First-principles data

- a-In–Ga–Zn–O with cation ratio In:Ga:Zn = 3:1:2, In atom (with a share of the trapped electrons; neighbours O at 2.08, 2.14, 2.19, 2.29 and 2.43 Å; nearest metal Ga at 2.85 Å; 2.31 Å from the defect) at an O vacancy (charge 0; the missing O was bonded to 3 In and 1 Ga; nearest metals In at 1.5 Å, Ga at 1.8 Å, In at 2.3 Å, In at 2.4 Å and Zn at 3.0 Å): HSE06 ΔSCF on r2SCAN geometries (remark: not checked against measurements; a learned potential made the glass; it may ionize in a larger cell) In 3d XPS binding energy shift vs. the mean over In atoms in the defect-free film -0.33 eV
- In2O3 (Ia-3) with P on 6.25% of the In sites (1.9×10²¹ cm⁻³), periodic array of neutral dopants, site beside 6 O, at the undoped r2SCAN lattice, site symmetry 2, no spin-orbit coupling: TASK on r2SCAN geometries (remark: not checked against measurements; the host is distorted throughout the cell) ΔEC on doping (host-core aligned) -0.378 eV, CBM spectral weight 84 %, phosphorus character of the conduction band edge 1.2 %
- the reaction Al(CH3)2* + NiCl2* → Al(CH3)2Cl* + NiCl* on Ni(111): harmonic transition-state theory on RPBE//rev-vdW-DF2 (remark: a bond is so stretched that an adsorbate may be little more than its pieces; a pose with a barely broken bond is lower; only an estimate, as no saddle converged) log10(k_rev/s⁻¹) at 300 °C, per site at unit coverages 10.8
- Hf0.25Zr0.75O2 (polar orthorhombic Pca2₁) doped with Ba on 3.12% of the cation sublattice and charge-balanced by vacancies on 1.56% of O sites, σ = 0, Zr24Hf7BaO63 SQS (one configuration), homogeneous P reversal through Pbcm, O anions traversing the metal planes: HSE06 on r2SCAN+rVV10 geometries theoretical band-gap energy (at the transition state) 4.93 eV
- rearranged form of bare monoclinic HfO2(001), then modified (O replaced by 2 F: 11.4 per nm²), recoil ejection of HfF4 from the surface, kick along the outward normal to the group HfF4 as a whole with ligands that it shared with its neighbours, which has 2 Hf-O, 1 Hf-F and 4 F-Hf bonds to the surface and whose Hf lies 1.22 Å below the highest atom, 1.06 nm² cell at 0 K: r2SCAN pre-recoil average Bader net charge of the fluorine atoms bonded to it -0.78 e, pre-recoil average Bader net charge of the hafnium atoms bonded to it 2.72 e, pre-recoil average Bader net charge of the oxygen atoms bonded to it -1.25 e
- near-interface Ga vacancy, Si3N4 on the polar faces of Al0.25Ga0.75N, 3.9-Å depth in Al0.25Ga0.75N relative to interface 2, (000-1) (N-polar) Al0.25Ga0.75N face adjoining Si3N4, bonded to 4 N atoms: HISS (remark: one site in one model; a nearby site is lower; a lower state of another sort isn't counted; the defect moves or rebonds away from this site; the same calculation in HSE06 missed its lab check) (-1/-2) charge transition level above the VBM of Al0.25Ga0.75N 2.41 eV
- amorphous In-Ga oxide (In:Ga = 1:2), O atom (neighbours Ga at 1.75 Å (which has 3 O), In at 2.15 Å (5 O), In at 2.26 Å (7 O); 2.79 Å from the defect) at an O vacancy (charge +2; the missing O was bonded to 2 Ga; nearest metals Ga at 2.2 Å, Ga at 2.7 Å, Ga at 2.9 Å, In at 3.4 Å and In at 3.5 Å), 1 eV broadening, energy scale calibrated to ZnO's measured peak: r2SCAN with a full core hole (remark: not checked against measurements; a learned potential made the glass) absolute height of the 1st of 5 peaks in the oxygen K-edge absorption spectrum 0.86 Mb, oxygen K-edge photoabsorption cross section at peak 2 of 5 0.85 Mb, O K-edge absorption cross section at the 3rd of 5 peaks 0.54 Mb, σ_peak (O K-edge, peak 4 of 5) 0.70 Mb, σ_peak (O K-edge, peak 5 of 5) 0.42 Mb
- the reaction Pt(MeCp)(CH3)3(g) + 10 H2(g) → Pt(s) + 9 CH4(g): CCSD(T) with measured sublimation enthalpies ΔHr at 298 K -9.02 eV
- the aqueous oxidation of the Si-H bond of SiH2(OH)-H by peracetic acid, 3 further explicit waters, etchant at 1 mol/L, multistep oxidation: DLPNO-CCSD(T)/CBS//B3LYP-D4 plus ωB97M-V/SMD solvation (remark: this method missed its lab check; the change with temperature is unreliable) log10(k_Eyring/s⁻¹) per bond at 80 °C with 1 mol/L etchant -2.2
- zinc telluride (ZnTe), point defect Ge(Zn), spin magnetic moments of 0 and 1 μB in charge states +2 and +1, respectively: r2SCAN (remark: such values missed their lab check) E_rel (q = +2, from the q = +1 geometry) 0.26 eV, SHR in charge state +2, from the geometry of charge state +1 17, effective phonon energy at charge +2, +2/+1 configuration coordinate 14 meV, E_rel (q = +1, from the q = +2 geometry) 0.29 eV, SHR in charge state +1, from the geometry of charge state +2 19, effective phonon energy at charge +1, +2/+1 configuration coordinate 14 meV
- Ga atom dissolved interstitially in amorphous Y2O3, charge state +3, EF at midgap, averaged over the lowest-energy site of each cell: r2SCAN+rVV10 on r2SCAN geometries (remark: not checked against measurements; a learned potential made the glass) insertion energy relative to bulk Ga -1.22 eV, solution energy relative to an isolated Ga atom -4.25 eV
- fluorinated anatase TiO2(101), with 5.2 terminal F and 5.2 bridging F per nm², recoil ejection of TiF from the surface, TiF (bridging ligands included) given a 24.8 eV kick normal to and out of the surface, 5 Ti-O and 1 F-Ti bonds to the surface, Ti lying 2.80 Å below the top atom, 1.16 nm² lateral cell, 0 K, one MD run, desorbing fragment = kicked atoms with retained ligands, minus any fragments that broke loose: r2SCAN molecular dynamics E_kin,n of the outgoing fragment at 58.51 fs 4.57 eV, E_kin,n of the outgoing fragment at 73.94 fs 3.94 eV, E_kin,n of the outgoing fragment at 89.27 fs 2.58 eV, E_kin,n of the outgoing fragment at 109.56 fs 1.90 eV, E_kin,n of the outgoing fragment at 130.07 fs 2.29 eV
- W self-diffusion along the coincidence interface of W(001) with TiN(001), near-coincidence 8:9 cell, rotated through 45°, TiN layer under -0.2% and -0.2% in-plane strain: PBEsol (remark: the same calculation in r2SCAN missed its lab check; an idealized interface) energy barrier for tungsten-vacancy migration parallel to [010] 2.80 eV, energy barrier for tungsten-vacancy migration parallel to [-100] 2.80 eV
- cubic gallium arsenide (GaAs) (space group F-43m), interstitial Zn at the Ga core of the 60° perfect dislocation, Burgers vector 1/2⟨110⟩, line along ⟨110⟩, glide plane (111), core structure: glide set, with a 5/7 ring and a single period, one defect per 16.0 Å of line: r2SCAN nearest-neighbour distance of Zn in the bulk, charge state +2 2.51 Å, Löwdin charge of Zn in the bulk, charge state +2 1.40 e
- near-interfacial H_i defect in an a-ZrO2/a-Al2O3 stack, depth of 1.6 Å in amorphous ZrO2 from interface 2, 1 O neighbor(s) in charge state +1, 2 Zr neighbor(s) in charge state -1, EF = E_VBM of a-ZrO2, referenced to molecular H2: HSE06 (remark: one site in one model; its depth differs with its charge; not checked against measurements) E_form(q = +1) -2.96 eV, E_form(q = -1) 4.16 eV
- bare θ-TaN(0001), ending in Ta, surface Ta atom (bonded to 3 N, and to 2 C and Mo of the adsorbate; level with the adsorbate-free surface's top heavy atom) beside reacted Mo(CO)6 (split into C5MoO5 (on Ta) and CO (on Ta)), adsorbed at a surface density of 1.12 × 10¹⁴ per cm²: RPBE ΔSCF on r2SCAN+rVV10 geometries (remark: its lab check passed, but had no case like this; the surface is metastable, as it has a lower form; its calibration, in a metal, may not carry over; other products may be lower) Ta 4f7/2 binding energy (referenced to the Fermi level, calibrated to one measured line) 23.05 eV
- 1L CuGaP2Se6 (CuInP2S6 prototype), relaxed from a polar starting point, upward polarization: PBEsol (remark: not checked against measurements; another form is lower than the polar one) VBM relative to the vacuum level above -5.344 eV, EC − E_vac,top -4.416 eV
- NH4⁺-assisted Si–Ge cleavage by aqueous HF2⁻ in the Si(GeH3)2(OH)-GeH3 model of SiGe, associative route in 1 M pre-associated etchant with 3 extra explicit solvent waters: LC-ωPBE-D3(BJ)/SMD//B3LYP-D4 (remark: this method missed its lab check; ωB97M-V's barriers for Ge and SiGe are far above those from measured etch rates) Gibbs free energy barrier at 25 °C (largest rise from the reactants or any preceding minimum) 83.4 kJ/mol, log10(k_Eyring/s⁻¹) per bond at 25 °C with 1 mol/L pre-associated etchant -1.8
- gaseous SiN, name: silicon mononitride: G0W0@ωB97X-D3(BJ)//ωB97X-D3(BJ) (remark: not checked against measurements) IE of occupied level 7, numbered from the top with degenerate levels merged 24.8 eV
- dried amorphous SiO2, with strained, exposed Si and 1.4 free OH per nm², N atom (bonded to H, C and Si, and to Si of the surface) of intact adsorbed SiH2(NHtBu)2, coverage 0.69 per nm²: r2SCAN ΔSCF on r2SCAN+rVV10 geometries (remark: its lab check passed, but had no case like this; one small patch, and a learned potential made the glass; the surface is metastable, as it has a lower form) EB(N 1s) (adsorbate-free surface E_vac = 0, calibrated to one experimental line) 405.97 eV
- amorphous-phase Ga2O3, O atom (bonded to 3 Ga; 2.68 Å from the defect) at an O vacancy holding two H (charge +2; as one H on metal and a hydroxyl; the missing O was bonded to 3 Ga; nearest metals Ga at 1.8 Å, Ga at 1.9 Å, Ga at 2.3 Å, Ga at 3.0 Å and Ga at 3.7 Å): HSE06 on r2SCAN geometries (remark: such values missed their lab check; a learned potential made the glass) C_Q(¹⁷O) 6.11 MHz
- gallium nitride (GaN), (Mn(Ga)–V(Ga)) defect complex, charge 0, spin 5/2, about Cs symmetry, nucleus: Ga with 4 N at 1.95 Å, 3.19 Å from the atom with the most spin, mean of 2 alike: HSE06 (remark: may be spin-contaminated) CQ(⁶⁹Ga) -2.03 MHz, EFG asymmetry (Vxx − Vyy)/Vzz 0.28, net spin within the atom's Voronoi cell 0.008 electrons, s contribution to the site's PAW-sphere spin magnetisation 0.002 electrons, atomic p spin population ρp (PAW sphere) 0.004 electrons, d-orbital spin population in the atom's PAW sphere 0.002 electrons
- monoclinic ZrO2, point defect Pd(Zr), overall spin moment 1 μB when the defect charge is -1, 0 μB when it is -2, metastable arrangement when it is -1: HSE06 (remark: such values missed their lab check) emission FWHM at 0 K for electron capture in charge state -1 0.53 eV
- diffusion of the interstitial O along the coincidence interface of Si-terminated CoSi2(111) with Ru(0001), commensurate 7:13 supercell, rotated 5.2°, with Ru strained 2%/2%: r2SCAN (remark: this method missed its lab check; an idealized interface) Em along [-101] 1.65 eV, Em along [1-21] 1.65 eV, migration barrier along the easiest direction, referenced to bulk 0.50 eV, migration barrier in the easiest direction minus the bulk's, plus the segregation energy -0.22 eV